Calculated properties

compound & space group & functional & atomic volume [Å³/atom] \\
\hline
In2Ga2AlSb5 & Imm2, orthorhombic & DFT (PBEsol) & 31.0 \\